RuTiBa2O6 (P4/mmm)
functional: PBEsol
lattice constant a: 3.950 Å
lattice constant c: 7.983 Å
density: 6.925 g/cm³
mean distance to the nearest neighbour: 2.136 Å

ZrHf4CN4 (R3m), uniaxial strain ∥ [1-100]: +2.4%
functional: PBE
lattice constant a: 3.290 Å
lattice constant c: 39.28 Å
density: 11.99 g/cm³
mean distance to the nearest neighbour: 2.267 Å
shortest distance from Zr to its first shell of neighbours: 2.306 Å
longest distance from Zr to its first shell of neighbours: 2.388 Å